DFT results

Cs4RbAuO2Te in P4/mmm was studied in PBEsol (remark: doubtful), where its me* equals 0.51 m_e.
Mg2MnAs2O8 in P-1 was studied in PBEsol+SOC, where its net magnetic moment μ equals 0.4 μB per atom.